B3LYP gives Ga1 Ge1 Na1 S2 Se2 [C2, no. 5] an enthalpy of mixing ΔH$_{mix}$ from the I$\bar{4}$ end members NaGaGeS$_4$ and NaGaGeSe$_4$ of -0.311 meV per atom.